Fe3CoPdIr in P3m1 by PET-OMat-S (machine-learned potential) -> lowest optical-branch frequency at the BZ center (negative for an imaginary mode) 100.4 cm^-1
CrSi (chromium monosilicide) in #14, under uniaxial strain of -2% in the [100] direction by r2SCAN -> maximum distance from Si to its first-shell neighbors 2.943 Å, ⟨ε⊥⟩ 0.592 %
PtHfMoS6 in #156 by rMGGAC -> DOS within ~0.2 eV of EF 0.173 states/eV per atom
Y3NiZn2Al3 in #189, under uniaxial strain of -2% in the [0001] direction by MACE-MPA-0 (machine-learned potential) -> strain-induced change in total energy 1.763 meV/atom, uniaxial tensile stress (negative in compression) -1.348 GPa
La3Pd2 in I4/mmm by r2SCAN (remark: doubtful: it relaxed to a cell whose proportions differ from the given one's by over 8%) -> mean atomic volume 28.0 A^3/atom
MgCdHg2S4 in #160 by PET-MAD-S 1.6+D3(BJ) (machine-learned potential) -> bulk modulus B0 59 GPa
Zr6AuBi2 in #189 by vdW-DF-cx -> DOS within ~0.2 eV of EF 0.679 states/eV per atom
BaLaTi2N5 in #123, cell parameters taken from BaLaTi2O5 by SCAN -> DOS within ~0.2 eV of EF 0.601 states/eV per atom